First-principles data

r2SCAN+rVV10 run on F-43m LiAlSi(100) on P-1 Nb2Se9(001) finished: work of separation per unit area = 1.79 J m-2, shortest interatomic distance across the interface = 2.39 Å, interfacial dipole = -0.52 eV
r2SCAN+rVV10 run on P63/mmc Re (10-10)/Pnma Ca2Si (001) junction (remark: this method failed a lab check: work of separation) finished: work of separation per unit area = 2.51 J m-2
r2SCAN+rVV10 run on P-6m2 WN (10-12)/Fm-3m Cu (100) junction finished: work of separation per unit area = 4.11 J m-2, shortest interatomic distance across the interface = 2.50 Å, contact potential difference Φ(WN) − Φ(Cu) = -0.18 eV
r2SCAN+rVV10 run on CoSi (001) (FeSi structure)–Cu (111) interface finished: interface separation energy = 3.35 J m-2, adhesion work (no more than twice the surface energy of the metal) = 3.35 J m-2, contact angle = 36 deg, interlayer distance at the interface = 1.86 Å
r2SCAN+rVV10 run on Fm-3m K2PdCl6 (111)/Cm InGa3N4 (010) [wurtzite (11-20)] junction finished: work of separation per unit area = 0.57 J m-2, shortest interatomic distance across the interface = 1.78 Å, interfacial dipole = 0.52 eV
r2SCAN+rVV10 run on P3121 IrGe4 (10-11)/Fm-3m NbN (100) junction finished: work of separation per unit area = 1.76 J m-2, shortest interatomic distance across the interface = 2.15 Å, contact potential difference Φ(IrGe4) − Φ(NbN) = 1.50 eV
r2SCAN+rVV10 run on F-43m AlAs (110)/I4/mmm Sr4P2O (001) junction finished: work of separation per unit area = 0.82 J m-2, shortest interatomic distance across the interface = 2.22 Å, interfacial dipole = 1.91 eV
r2SCAN+rVV10 run on Pnma PbCl2(001) on R-3m Bi2Te3(0001) finished: work of separation per unit area = 0.30 J m-2, shortest interatomic distance across the interface = 3.59 Å, interfacial dipole = 0.08 eV
r2SCAN+rVV10 run on Pmn21 Cu2HgSiSe4 (010)/C2/c MgGeO3 (11-1) junction finished: work of separation per unit area = 0.57 J m-2, shortest interatomic distance across the interface = 2.17 Å, interfacial dipole = 0.41 eV
r2SCAN+rVV10 run on P-6m2 TaN (10-10)/P63/mmc Ru (10-10) junction finished: work of separation per unit area = 3.29 J m-2, shortest interatomic distance across the interface = 2.08 Å, contact potential difference Φ(TaN) − Φ(Ru) = 0.60 eV
r2SCAN+rVV10 run on Cmce Ba5Sb4 (001)/P63/mmc BaAgP (10-10) junction finished: work of separation per unit area = 0.83 J m-2, shortest interatomic distance across the interface = 2.75 Å, interfacial dipole = -1.66 eV
r2SCAN+rVV10 run on Pnma Sr2Ge (001)/Pnma LaBO3 (100) junction finished: work of separation per unit area = 1.44 J m-2, shortest interatomic distance across the interface = 2.43 Å, interfacial dipole = -0.05 eV